Q: What does r²SCAN give for Al2GaCu2Ba (Cmcm)?
A: The lightness (L*) is 81, the a* coordinate in CIELAB color space is 1, the CIELAB b* is 0.00 and the colour coordinate C* (CIELAB) is 1.

Q: What does r²SCAN give for Ni2ScLa (R-3m)?
A: The lightness (L*) is 81, the a* coordinate in CIELAB color space is 3, the CIELAB b* is 6 and the colour coordinate C* (CIELAB) is 7.

Q: What does r²SCAN give for Au3Pt2Ca8 (Cmmm)?
A: The lightness (L*) is 85, the a* coordinate in CIELAB color space is 1, the CIELAB b* is 12 and the colour coordinate C* (CIELAB) is 12.

Q: What does r²SCAN give for Au3GeBi2 (Imm2)?
A: The lightness (L*) is 88, the a* coordinate in CIELAB color space is -1, the CIELAB b* is 1 and the colour coordinate C* (CIELAB) is 1.

Q: What does r²SCAN give for Al3Ni2Ce (P6/mmm)?
A: The lightness (L*) is 72, the a* coordinate in CIELAB color space is 5, the CIELAB b* is -4 and the colour coordinate C* (CIELAB) is 6.

Task: estimate the r²SCAN result for Ni2CaSb2 (I4/mmm).
Answer: lightness (L*) 75, a* coordinate in CIELAB color space -4, CIELAB b* 13 and colour coordinate C* (CIELAB) 14

Q: What does r²SCAN give for AlCrW2 (Immm)?
A: The lightness (L*) is 80, the a* coordinate in CIELAB color space is 0.00, the CIELAB b* is 0.00 and the colour coordinate C* (CIELAB) is 0.00.

Task: estimate the r²SCAN result for Au2ScSr (Fm-3m).
Answer: lightness (L*) 75, a* coordinate in CIELAB color space 3, CIELAB b* 5 and colour coordinate C* (CIELAB) 6

Q: What does r²SCAN give for InLa (Pmma)?
A: The lightness (L*) is 81, the a* coordinate in CIELAB color space is 1, the CIELAB b* is 0.00 and the colour coordinate C* (CIELAB) is 1.

Q: What does r2SCAN+rVV10 give for BiIn2As (I-42d)?
A: The lightness (L*) is 69, the a* coordinate in CIELAB color space is 3, the CIELAB b* is 3 and the colour coordinate C* (CIELAB) is 4.

Task: estimate the r²SCAN result for Ga2AuMgLa (Imm2).
Answer: lightness (L*) 79, a* coordinate in CIELAB color space 3, CIELAB b* 1 and colour coordinate C* (CIELAB) 4

Q: What does r²SCAN give for Al7Pd4Y3 (C2/m)?
A: The lightness (L*) is 82, the a* coordinate in CIELAB color space is 0.00, the CIELAB b* is 7 and the colour coordinate C* (CIELAB) is 7.